EuIn4 intermetallic, (110) surface slab, about 9 Å thick, with Mg for the outermost In; HISS; work function: 3.27 eV